Simulation summary

Task: estimate the HSE06 (partly with r2SCAN force constants) + T-matrix and Boltzmann transport result for a C(P) center in 3C-GaP ([defect] = 1×10²⁰ cm⁻³, q = -1, ignoring scattering from mobile carriers) (remark: the same calculation in r2SCAN missed its lab check on dopants that give free carriers; the defect's scattering is probably a little low).
Answer: κ_L (300 K, defect IFC perturbation only) 84.1 W/mK

Q: What does PBEsol (partly with r2SCAN force constants) + T-matrix and Boltzmann transport give for Br on Ge's site in diamond-cubic Ge (space group Fd-3m) (charge +1, no free-carrier scattering, 1e20 defects/cm³) (remark: the same calculation in r2SCAN missed its lab check on dopants that give free carriers; rough, as its electronic state depends on the k-points; the host's gap nearly or wholly closes in this functional)?
A: The lattice thermal conductivity κ_L at 300 K in the mass-only approximation for defect scattering is 49.7 W/mK and the κ_L (300 K, defect IFC perturbation only) is 25.0 W/mK.

Task: estimate the r2SCAN + T-matrix and Boltzmann transport result for a Mg(In) center in rhombohedral ZnInGaO4 (space group R3m) (modeled as ordered, q = -1 defects at 1E20/cm³, no phonon scattering by electrons or holes) (remark: this method missed its lab check on dopants that give free carriers; the defect's scattering is probably a little low; the real, disordered material conducts heat much less well).
Answer: in-plane (⊥ c) lattice thermal conductivity at 300 K 24.8 W/mK and c-axis lattice thermal conductivity κ_L at 300 K 18.7 W/mK

Task: estimate the r2SCAN + T-matrix and Boltzmann transport result for a Ca(Hf) center in monoclinic HfO2 (space group P21/c) (charge state -2, free-carrier scattering neglected, defect concentration 1 × 10²⁰ cm⁻³, directionally averaged) (remark: this method missed its lab check on dopants that give free carriers; the defect's scattering is probably a little low; the host's anharmonic force constants fit less well than usual).
Answer: κ_L (300 K, defect IFC perturbation only) 11.7 W/mK